We ran PBEsol on MgHgS2 (P-4m2) and found that its formation energy is -0.79 eV/atom.